DFT results

compound	space group	functional	ΔE_mix vs. R-3 Al3GaO6 and R-3 Al3VO6 [meV/atom]
rhombohedral Al6VGaO12 (aluminum vanadium gallium oxide)	#146	PBEsol	23.40